DFT results

With HSE06, we obtain for beryllium arsenide (Be3As2) in I-42d a computed direct gap Eg^dir of 1.11 eV.
With r²SCAN, we obtain for Y4Si12O5 in P-3m1 a total magnetic moment per atom of 0.0 Bohr magnetons per atom.